Computed values

r²SCAN predicts that lithium hexafluorobismuthate (P312) has a formation energy of -2.35 eV/atom.
GGA-PBEsol gives Y₃Sc₂InN₆ (P3m1) a formation energy of -1.54 eV/atom.
rMS-RPBEl gives IrCu3 (Pmm2) (remark: doubtful: it includes the strain energy of another functional's geometry) a formation energy of 0.11 eV/atom.
SevenNet-0 (machine-learned potential) gives ZrNbAlC (P63mc) a formation energy of -0.60 eV/atom.
GGA-PBEsol predicts that YGa2AlN4 (Pmm2) has a formation energy of -0.93 eV/atom.
r²SCAN predicts that TaNb₂Bi₃ (I4₁md) has a formation energy of 0.35 eV/atom.
r²SCAN predicts that Ca₂ScWO₆ (C2/m) has a formation energy of -3.11 eV/atom.
HSE gives SrCaAuGa (R3m) (remark: doubtful: it includes the strain energy of another functional's geometry) a formation energy of -0.52 eV/atom.
GGA-PBEsol gives Tl₂ZnF₄ (I4/mmm) a formation energy of -1.96 eV/atom.
revTPSS predicts that BaPt₂As₂ (I4/mmm) (remark: doubtful: it includes the strain energy of another functional's geometry) has a formation energy of -0.71 eV/atom.
GGA-PBEsol predicts that CsRbNa₂Zr₂O₆ (Amm2) has a formation energy of -2.53 eV/atom.
r²SCAN predicts that Ca₂ScRuO₆ (Fm3̄m) (remark: not the ground state) has a formation energy of -2.65 eV/atom.